First-principles data

MgPb2SnSe4 in P-1, neutral vacancy on the Se sublattice (next to 2 Mg, 3 Pb and 1 Sn), 32-site supercell, all Δμ = 0 relative to the elemental phases by HSE06 hybrid DFT => E_form 2.4 eV
ordered Cd0.8Zn0.2S0.8Te0.2 in R3m, (11-20) face, 8.3 Å thick layer by r2SCAN meta-GGA => surface formation energy 0.3 J m⁻²
HgZn2S2Se in P3m1, (11-20) face, 7.9 Å thick layer by HISS+SOC => calculated energy band gap 2.8 eV
Ti2Pd2Au2InAl in P-4m2, neutral Al-on-Pd antisite, 32-atom cell, from the pure elements by MACE-MPA-0 (machine-learned potential) => E_form 1.3 eV
ZrCu9Zn2 in C2/m by HISS => density of states within about 0.4 eV of the Fermi energy 0.366 states/eV per atom
Pd8Cu3 in C2/m, (0 0 1) face, 9.4 Å thick layer by DFT (PBEsol) => surface formation energy 2.1 J m⁻²
Mg2Al2Se3Te2 in P-3m1, neutral Al-on-Mg antisite, 36-atom cell by r²SCAN+D3(BJ) => mean radial displacement of the defect's first coordination shell (positive outward) -0.070 angstrom, maximum host-atom displacement 0.074 angstrom
Pd6SnTe2 in P-62m, (10-10) face, 12.9 Å thick layer by r2SCAN meta-GGA (remark: doubtful: it includes the strain energy of another functional's geometry) => surface formation energy 0.7 J m⁻²